Compound & Case & Theory & Remark & 0 K thermochemical limit for the reaction [eV] \\
\hline
gas-phase dissociative electron attachment e⁻ + AlMe2(NHtBu) → AlMe2 + NHtBu⁻ & - & ωB97M-V//ωB97X-D3(BJ) & not checked against measurements & 3.73 \\
gas-phase dissociative electron attachment e⁻ + Co(MeCp)2 → Co(MeCp) + MeCp⁻ & - & B2GP-PLYP-D3(BJ)//ωB97X-D3(BJ) & not checked against measurements & 2.16 \\
Mo⁻ + O$_{2}$CH channel in DEA to Mo(O$_{2}$CH) in the gas phase & - & PBE0-D3(BJ)//ωB97X-D3(BJ) & not checked against measurements & 3.16 \\
polar dissociation of an isolated Rh(NH$_{2}$)$_{3}$ molecule to Rh(NH$_{2}$)$_{2}$⁺ and NH$_{2}$⁻ by electron impact & - & ωB97M-V//ωB97X-D3(BJ) & not checked against measurements; a ground state's spin is unsure; spin-contaminated & 9.81 \\
gas-phase EI fragmentation pathway MoCl(CO)$_{4}$ + e⁻ → [MoCl(CO)$_{3}$]⁺ + CO + 2e⁻ & - & B2GP-PLYP-D3(BJ)//ωB97X-D3(BJ) & not checked against measurements & 9.60 \\
dissociative attachment process e + S$_{2}$Cl$_{2}$ → Cl + SSCl⁻ in the gas phase & parent molecule: disulfur dichloride & B2GP-PLYP-D3(BJ)//ωB97X-D3(BJ) & not checked against measurements; a ground state's spin is unsure & -0.18 \\
the gas-phase dissociative electron attachment e⁻ + AlCl(NH3) → Al(NH3) + Cl⁻ & - & CCSD(T)//ωB97X-D3(BJ) & not checked against measurements; a structure keeps a stray imaginary mode & 1.60 \\
gas-phase dissociative electron attachment e⁻ + nOctSH → CH3CH2CH2CH2CH2CH2CH2CH2 + SH⁻ & parent molecule: 1-octanethiol & B2GP-PLYP-D3(BJ)//ωB97X-D3(BJ) & not checked against measurements & 0.89 \\
gas-phase dissociative electron attachment e⁻ + SiF3(OtBu) → SiF3 + OtBu⁻ & - & r2SCAN-D4//ωB97X-D3(BJ) & not checked against measurements & 3.48 \\
the gas-phase dissociative ionization e⁻ + RuF(CO)4 → RuF(CO)3⁺ + CO + 2 e⁻ & - & PBE0-D3(BJ)//ωB97X-D3(BJ) & not checked against measurements & 9.16 \\
dissociative (e,2e) ionization of gas-phase Mo(C2H4)(CO)5 to C2H4⁺ and neutral Mo(CO)5 & - & B2GP-PLYP-D3(BJ)//ωB97X-D3(BJ) & not checked against measurements & 11.53 \\
gas-phase dissociative ionization e⁻ + PH2(OtBu) → PH2⁺ + OtBu + 2 e⁻ & - & r2SCAN-D4//ωB97X-D3(BJ) & not checked against measurements & 13.22 \\
the gas-phase ion-pair formation e⁻ + CF3CH=CHCF3 → CF3CHCHCF2⁺ + F⁻ + e⁻ & parent molecule: (E)-1,1,1,4,4,4-hexafluoro-2-butene & ωB97M-V//ωB97X-D3(BJ) & not checked against measurements & 9.66 \\
the gas-phase dissociative ionization e⁻ + SiCl3I → SiCl3 + I⁺ + 2 e⁻ & - & ωB97M-V//ωB97X-D3(BJ) & not checked against measurements & 13.40 \\
electron attachment to an isolated Ga(GeH$_{3}$)Cl$_{2}$ molecule with dissociation into neutral GaCl$_{2}$ and the GeH$_{3}$⁻ anion & - & CCSD(T)//ωB97X-D3(BJ) & not checked against measurements & 1.27 \\
the gas-phase dissociative electron attachment e⁻ + TaEtCl3 → TaEtCl2⁻ + Cl & - & r2SCAN-D4//ωB97X-D3(BJ) & not checked against measurements; a ground state's spin is unsure & 3.77 \\